We ran LDA on r2SCAN+rVV10 geometries on an isolated slab with 6 metal-atom layers built from bulk ferroelectric Pca21 HfO2 in the (001) orientation (polar axis along c, 1×2 supercell (52 Å²) with 2 OH⁻ adsorbed on the positive surface and 2 H⁺ on the negative surface, 1 Be substituting for Hf and 1 oxygen vacancy, dopants in the outermost cation layer of the negative polar surface) (remark: not checked against measurements; includes a lasting rearrangement of the host; sensitive to the arrangement of H) and found that its change on doping in the vacuum-level step (polarization's positive face minus polarization's negative face) is -0.33 eV.

When C interstitial migration in cubic Nb (No. 229) (highest-energy TS for 3D migration, C neighbors: 4 Nb) is calculated with DFT (r2SCAN), the shortest C-Nb distance is 2.08 Å, the distance of C from the nearest ideal Nb site is 1.86 Å and the length of C's hop is 1.66 Å.

We ran hybrid DFT (HSE06) on Cd on Si's site in diamond cubic Si (Fd-3m) (charge 0, spin 1, about C3v symmetry, nucleus: Si with 3 Si at 2.31 to 2.34 Å and 1 Cd at 2.57 Å, with the most spin, mean of 3 alike) (remark: the ground state is unsure; the isotropic part lacks core polarization) and found that its isotropic ²⁹Si hyperfine coupling a is -37.8 MHz and its axial ²⁹Si hyperfine coupling b (A∥ = a + 2b) is -17.6 MHz.

We ran optB88-vdW//rev-vdW-DF2 on the reaction SiH2F* → SiH2* + F* on Si-terminated Mo5Si3(110) (remark: not checked against measurements) and found that its reaction energy (each species adsorbed separately) is 0.56 eV.

We ran HSE06 ΔSCF on r2SCAN+rVV10 geometries on a surface Si atom (bonded to 3 O, and to F of the adsorbate; 0.9 Å below the adsorbate-free surface's top heavy atom) beside reacted NF3 (split into FNO (with O from the slab, with no bond to the surface) and 2 × F (on Si)) on dehydrated amorphous SiO2 with strained, exposed Si sites and 1.4 free OH/nm² (adsorbed at an areal density of 0.69/nm²) (remark: its lab check passed, but had no case like this; one small patch, and a learned potential made the glass; the surface is metastable, as it has a lower form; other products may be lower) and found that its core-level Si 2p3/2 binding energy (from the vacuum level of the adsorbate-free surface, calibrated to one measured line) is 109.22 eV and its core-level Si 2p3/2 binding-energy shift (relative to the substrate's own line) is 0.37 eV.

When one Cl atom on free-standing graphene with a six-atom hole (one ring) whose 6 rim atoms each carry one H is calculated with rev-vdW-DF2 on r2SCAN+rVV10 geometries (remark: r2SCAN+rVV10 missed the one such barrier measured; partly strain, at r2SCAN+rVV10's lattice constant), the barrier to pass through the sheet from where it lands is 1.54 eV, the energy relative to the free atom (at the transition state for passing through) is -0.19 eV and the energy relative to ½ Cl2 (at the transition state for passing through) is 1.23 eV.

When PF3(ads) on Si-terminated MoSi2(112), tetragonal phase is calculated with rev-vdW-DF2 (remark: this method missed its lab check), the adsorption energy (negative if bound) is -0.40 eV and the formation energy (against HF(g), PH3(g) and H2(g)) is -1.80 eV.

We ran HSE06 ΔSCF on r2SCAN+rVV10 geometries on a C atom (bonded to 3 H and O) of intact adsorbed SiMe3(OMe) on pristine (0001) facet of α-phase Al2O3 (adsorbed at an areal density of 0.73/nm²) (remark: not checked against measurements; at best metastable, as a reacted form is lower) and found that its core-level C 1s binding-energy shift (relative to C bonded to 3 H and O in gaseous SiMe3(OMe)) is 0.11 eV.

We ran optB88-vdW//rev-vdW-DF2 on *HCN → *CN + *H on the Si/Ti-terminated Ti5Si3(0001) facet (remark: the same calculation in rev-vdW-DF2 missed its lab check; its magnetic state may differ from rev-vdW-DF2's; the program warned about an electronic state) and found that its activation barrier from the adsorbed reactant is 1.84 eV and its energy of the transition state relative to the gas-phase reactant is -2.22 eV.

When cubic GaAs (No. 216) (strained along the (111) plane normal, no lateral cell relaxation) is calculated with DFT (r2SCAN), the longitudinal modulus (at small strain) is 151 GPa.

When substitutional Cl (Cl_Au) in the off-centre configuration in monoclinic AuAl (No. 11) (2e Au site with nearest neighbour Al at 2.59 Å (β = 92°)) is calculated with r2SCAN + defect scattering theory (remark: not checked against measurements), the residual resistivity in the dilute limit (averaged over directions) is 22.4 μΩ cm per at.%, the residual resistivity in the dilute limit (along a) is 28.6 μΩ cm per at.%, the residual resistivity in the dilute limit (along b) is 24.1 μΩ cm per at.% and the residual resistivity in the dilute limit (along c) is 14.5 μΩ cm per at.%.

When AlN (wurtzite), Zr content 6.25% of cation sites, compensating cation vacancies 2.08% of cation sites (fully relaxed, single Al44Zr3N48 SQS) is calculated with DFT (r2SCAN) (remark: the same calculation in r2SCAN+rVV10 missed its lab check), the electromechanical coupling kt² is 11.4 %.